Task: estimate the DFT-r2SCAN result for the Cu$_{13}$Si$_{2}$(11$\bar{2}$) surface (No. 2).
Answer: surface formation energy 1.4 J/m²